DFT results

| compound | symmetry | case | functional | remark | result |
|---|---|---|---|---|---|
| TiGe | P6₃/mmc | - | rSCAN | - | volume 21.3 Å³ per atom |
| Sr₂TiMnO₆ | P4/mmm | under biaxial strain of +1.6% in the (001) plane, other dimensions fixed | DFT (PBEsol) | not the ground state | mean distance to the nearest neighbour 2.082 Å; shortest distance from O to its first shell of neighbours 1.871 Å; longest distance from O to its first shell of neighbours 1.959 Å |
| MgCuSSe | P3m1 | - | r2SCAN meta-GGA | - | density of states within about 0.2 eV of the Fermi level 0.534 states/eV per atom; mean Fermi velocity 3.466 10⁵ m/s |
| LiBaMn₂F₁₁ | I4/mcm | - | r2SCAN meta-GGA | - | net moment 0.40 μB per atom |